First-principles data

[r2SCAN+SOC] MoPd7 (I4/mmm): electronic DOS in a window of about ±0.2 eV centered on the Fermi energy = 0.834 states/eV per atom
[PBEsol] Pd7Ti (Fm-3m), neutral Ti on the Pd site (Ti_Pd) (next to 10 Pd and 2 Ti), 32-atom cell, Ti-rich: defect formation enthalpy ΔH_f = -2.06 eV
[HSE06] HfSeTe3 (Ama2): electronic DOS in a window of about ±0.4 eV centered on the Fermi energy = 0.114 states/eV per atom, energy of mixing ΔE_mix (reference states: HfTe4 and HfSe4, both in space group P4/mcc) = 4.165 meV atom⁻¹
[PBEsol+SOC] KAt (Fm-3m), neutral H interstitial, 32-atom cell: net spin magnetic moment per cell = 0.956 μB, maximum absolute site-resolved orbital moment m_orb = 0.020 μB